We ran GGA-PBE on RuCo2NiSi8 (space group Cm, no. 8) and found that its mean density of states in a window of roughly ±0.4 eV centred on E_F is 0.364 states/eV per atom. We ran GGA-PBE on Pb3Si3C4Ge2 (space group P3m1, no. 156) (under uniaxial strain of -1% in the [1-100] direction) and found that its mean density of states in a window of roughly ±0.4 eV centred on E_F is 0.178 states/eV per atom. We ran vdW-DF-C09 on Mo2VReS8 (space group P-6m2, no. 187) (biaxially strained by +2% in the (0001) plane) and found that its mean density of states in a window of roughly ±0.4 eV centred on E_F is 0.362 states/eV per atom, its spin polarization near the Fermi level is 2.23 % and its largest atomic spin magnetic moment is 0.590 μB. We ran GGA-PBE on TaSiC2 (space group P3m1) (P3m1 order with 38% unlike pairs) (remark: doubtful: the average over energy may be far from the value at the Fermi level itself, and can even change the other way) and found that its mean density of states in a window of roughly ±0.4 eV centred on E_F is 0.324 states/eV per atom. When TaNbN2 (space group Imm2) (Imm2 order with 58% unlike pairs) is calculated with LAK, the mean density of states in a window of roughly ±0.4 eV centred on E_F is 0.051 states/eV per atom. When Co4GeSi3 (space group P21) (at 10 GPa) is calculated with r²SCAN, the mean density of states in a window of roughly ±0.4 eV centred on E_F is 0.307 states/eV per atom. We ran rev-vdW-DF2 on Al2NP (space group P3m1, no. 156) and found that its mean density of states in a window of roughly ±0.4 eV centred on E_F is 0.189 states/eV per atom. We ran GGA-PBEsol on HfTa2C3 (space group P-3m1) and found that its mean density of states in a window of roughly ±0.4 eV centred on E_F is 0.280 states/eV per atom. We ran GGA-PBEsol on Zr3Ta3Mo2Si4 (space group Amm2, no. 38) (strained +3.6% in shear between [100] and [001]) and found that its mean density of states in a window of roughly ±0.4 eV centred on E_F is 0.644 states/eV per atom, its strain-induced change in total energy is 9.244 meV/atom and its shearing stress is 5.026 GPa. When W2MoS6O3 (space group Cmmm) (at 2 GPa) is calculated with r²SCAN, the mean density of states in a window of roughly ±0.4 eV centred on E_F is 0.248 states/eV per atom. We ran PBE+rVV10L on WReS4 (space group Pm) and found that its mean density of states in a window of roughly ±0.4 eV centred on E_F is 0.299 states/eV per atom. We ran GGA-PBE on CoNi3Si8 (space group P4/mmm) (+2% biaxial strain in the (001) plane, other dimensions held) and found that its mean density of states in a window of roughly ±0.4 eV centred on E_F is 0.241 states/eV per atom, its strain-induced change in total energy is 10.34 meV/atom and its mean in-plane normal stress in the tension-positive convention is 6.164 GPa.